| compound | system | functional | remark | intensity-weighted ⟨ν̃_harm⟩ [cm^-1] |
|---|---|---|---|---|
| α-cristobalite SiO₂(101) with a single-silanol density of 4.9 nm⁻² | band of the rock of SiH3 bonded to O (2 modes per cell) at the reacting site after the step O-H* + SiH3(NiPr2) → O-SiH3* + HNiPr2, cell covering 1.6 square nanometres | GGA-PBEsol | such values missed their lab check in r2SCAN+rVV10; another conformer than in r2SCAN+rVV10; the product may have lower forms; less sure, as it couples to atoms that were held | 704 |